First-principles data

* AlN, Ca–O complex (CaAl–ON), charge +1, spin 1/2, about C1 symmetry, nucleus: Al with 4 N at 1.86 to 1.91 Å, 1.91 Å from the atom with the most spin: HSE06 (remark: the isotropic part lacks core polarization) principal ²⁷Al hyperfine value (smallest in size) -26.3 MHz, principal ²⁷Al hyperfine value (middle in size) -28.6 MHz, principal ²⁷Al hyperfine value (largest in size) -29.4 MHz
* alpha-Al<sub>2</sub>O<sub>3</sub>, Zn–Zr complex (ZnAl–ZrAl), charge +1, spin 1/2, about C1 symmetry, nucleus: Al with 6 O at 1.85 to 1.96 Å, 1.93 Å from the atom with the most spin: HSE06 (remark: the isotropic part lacks core polarization) principal ²⁷Al hyperfine value (smallest in size) -12.8 MHz, principal ²⁷Al hyperfine value (middle in size) -15.4 MHz, principal ²⁷Al hyperfine value (largest in size) -15.5 MHz